Q: What does r2SCAN+rVV10 give for HgCdTe2 in I-42d?
A: The EFG V<sub>zz</sub> (Cd) is -0.127 ×10²¹ V/m², the electric field gradient asymmetry η at the cadmium nucleus is 0.00, the EFG V<sub>zz</sub> (Te) is -7.65 ×10²¹ V/m² and the electric field gradient asymmetry η at the tellurium nucleus is 0.99.

Q: What does DFT (r2SCAN) give for Ca2MnRh4As3 in P-4m2?
A: The EFG V<sub>zz</sub> (Ca) is 0.73 ×10²¹ V/m², the electric field gradient asymmetry η at the calcium nucleus is 0.78, the unsigned quadrupole coupling constant (QCC) of Ca is 0.718 MHz, the highest Ca NQR frequency is 0.144 MHz, the EFG V<sub>zz</sub> (Mn) is 1.32 ×10²¹ V/m² and the electric field gradient asymmetry η at the manganese nucleus is 0.00.

Q: What does r2SCAN+rVV10 give for Ba4PdSI2 in P2/m?
A: The EFG V<sub>zz</sub> (S) is 1.01 ×10²¹ V/m², the electric field gradient asymmetry η at the sulfur nucleus is 0.45, the unsigned quadrupole coupling constant (QCC) of S is 1.69 MHz and the highest S NQR frequency is 0.874 MHz.

Q: What does DFT (r2SCAN) give for HfZr4Rh in C2/m?
A: The EFG V<sub>zz</sub> (Hf) is -5.01 ×10²¹ V/m², the electric field gradient asymmetry η at the hafnium nucleus is 0.67, the unsigned quadrupole coupling constant (QCC) of Hf is 408 MHz, the highest Hf NQR frequency is 83.3 MHz, the EFG V<sub>zz</sub> (Rh) is 6.76 ×10²¹ V/m² and the electric field gradient asymmetry η at the rhodium nucleus is 0.06.

Q: What does DFT (r2SCAN) give for Zn<sub>2</sub>NF (zinc nitride fluoride) in #33?
A: The EFG V<sub>zz</sub> (N) is -0.87 ×10²¹ V/m², the electric field gradient asymmetry η at the nitrogen nucleus is 0.56, the unsigned quadrupole coupling constant (QCC) of N is 0.430 MHz, the highest N NQR frequency is 0.383 MHz, the EFG V<sub>zz</sub> (F) is 6.46 ×10²¹ V/m² and the electric field gradient asymmetry η at the fluorine nucleus is 0.52.

Q: What does r2SCAN+rVV10 give for HgIn2IBr in C2/m?
A: The EFG V<sub>zz</sub> (I) is -26.8 ×10²¹ V/m², the electric field gradient asymmetry η at the iodine nucleus is 0.29, the unsigned quadrupole coupling constant (QCC) of I is 446 MHz, the highest I NQR frequency is 132 MHz, the EFG V<sub>zz</sub> (Br) is -15.1 ×10²¹ V/m² and the electric field gradient asymmetry η at the bromine nucleus is 0.89.

Q: What does r2SCAN+rVV10 give for Po1 S3 Sr1 in #33?
A: The EFG V<sub>zz</sub> (Sr) is -3.78 ×10²¹ V/m², the electric field gradient asymmetry η at the strontium nucleus is 0.79, the unsigned quadrupole coupling constant (QCC) of Sr is 27.9 MHz, the highest Sr NQR frequency is 4.40 MHz, the EFG V<sub>zz</sub> (Po) is -17.6 ×10²¹ V/m² and the electric field gradient asymmetry η at the polonium nucleus is 0.57.

Q: What does r2SCAN+U give for SrCoPoO5 in C2/c?
A: The EFG V<sub>zz</sub> (Sr) is 13.0 ×10²¹ V/m², the electric field gradient asymmetry η at the strontium nucleus is 0.03, the unsigned quadrupole coupling constant (QCC) of Sr is 96.0 MHz, the highest Sr NQR frequency is 16.0 MHz, the EFG V<sub>zz</sub> (Co) is 4.58 ×10²¹ V/m² and the electric field gradient asymmetry η at the cobalt nucleus is 0.21.